At the DFT-r2SCAN level, the (0001) surface of CaBe2As2 (P-3m1) (ending in Be over As) shows an empty surface states below conduction bottom of 0.12 eV and a tensile surface stress averaged over directions of 1.2 N/m.

At the r2SCAN+rVV10 level, a (111)-oriented CuSiF6·4H2O surface (P21/c) (outermost layer F, subsurface 2 H) shows an empty surface states below conduction bottom of 0.46 eV and a tensile surface stress averaged over directions of 0.3 N/m.

At the DFT-r2SCAN level, a (100)-oriented sulvanite-type Cu3NbSe4 surface (outermost layer a half-occupied layer of Cu, subsurface 2 Se) shows an empty surface states below conduction bottom of 0.12 eV and a tensile surface stress averaged over directions of 0.0 N/m.

According to DFT-r2SCAN, a (001)-oriented Ti3SnO8 surface (Immm) (outermost layer 2 O, subsurface Ti3SnO4) has an empty surface states below conduction bottom of 0.32 eV and a tensile surface stress averaged over directions of 1.1 N/m.